| formula | system | theory | remark | ΔETS relative to the clean surface (gas-phase reference for both) [eV] |
|---|---|---|---|---|
| reaction Ir(MeCp)(cod)* → Ir(MeCp)* + cod* on Ir(111) precovered with 1.2 (MeCp) per nm² | 1.61 nm² cell, cod: 1,5-cyclooctadiene | optB88-vdW//rev-vdW-DF2 | the same calculation in rev-vdW-DF2 missed its lab check on clean surfaces' barriers; a lower path, on which other bonds change too, may exist; DFT didn't follow the whole path; it binds differently on the clean surface; the clean surface's value is doubtful | 0.47 |
| reaction AlH3(N(CH3)3)* → AlH2(N(CH3)3)* + H* on Ru(0001) precovered with 1.3 hfac per nm² | 1.59 nm² cell, hfac: hexafluoroacetylacetonate | r2SCAN+rVV10//rev-vdW-DF2 | the same calculation in rev-vdW-DF2 missed its lab check on clean surfaces' barriers; the clean surface's value is doubtful; the clean surface's cell may differ in width | -0.35 |
| the reaction Rh(acac)(CO)2* → Rh(CH3C(O)CHC(CH2)O)(CO)2* + H* on Rh(211) precovered with 7.3 CO per nm² | 1.78 nm² cell, acac: acetylacetonate | RPBE//rev-vdW-DF2 | the barrier may be too high, as the path starts above the reactants' lowest state; it binds differently on the clean surface | 3.22 |